1. ZrVO4 [P2/c], (101) surface, against: CdTe: r2SCAN+rVV10 semilocal ionisation energy 4.16 eV, semilocal electron affinity 3.88 eV
2. AgTe5 [Cmcm], (001)-oriented surface: r2SCAN+rVV10 work function 5.0 eV
3. MgCd4Te5 [I-4m2]: r2SCAN+rVV10 volume 34 Å³/atom
4. Ca2P2Se6 [P21/c]: an estimate of Ce³⁺'s light (r2SCAN+U ΔSCF and a learned potential's force constants) estimated Stokes shift of Ce³⁺ 0.34 eV, estimated width of each of Ce³⁺'s two emission bands at 300 K 225 meV
5. SrY7Mo8F48 [P-1]: r2SCAN+U formation energy -3.5 eV/atom
6. Zr4PtGa [I422], (211)-oriented surface: the study of a molecule's splitting in DFT (r2SCAN, on a path from the gas that only a learned potential relaxed) (remark: on the ZrPt side of (211)) barrier to splitting gaseous H2S in r2SCAN 0.00 eV
7. lithium magnesium nitride [Pnma], V_N^{0} defect: DFT-r2SCAN change of the net moment by a vacancy 0.75 μB
8. DyPt8P2 [C2/m]: DFT-r2SCAN (remark: 4f levels left out) computed band gap 0.0 eV
9. Gd2Sb [I4/mmm], (112)-oriented surface: r2SCAN+rVV10 work function 3.5 eV
10. Mn2Pd6Cu [P42/mnm]: DFT-r2SCAN density 10.33 g/cm³, energy above competing phases 3 meV/atom, cohesive energy 4.22 eV/atom, states at Fermi level 0.32 per eV per atom
11. Sc2Au [Pnma], (010)-oriented surface: DFT-PBEsol surface energy 1.5 J/m2
12. Ti7S12 [P-1]: DFT-r2SCAN computed band gap 0.0 eV
13. Hf5Zn3 [P4/mmm], (110)-oriented surface, slab: large: RPBE adsorption energy of H by RPBE -0.92 eV
14. CdIn4Sb4Se [Imm2]: HSE06+D3 magnetic moment 0.0 μB/atom
15. YCuSn [P63mc]: DFT-r2SCAN magnetic moment 0.0 μB/atom
16. Hf4MoIr3 [I4/mmm]: DFT-r2SCAN shear modulus 90 GPa, Young's modulus 237 GPa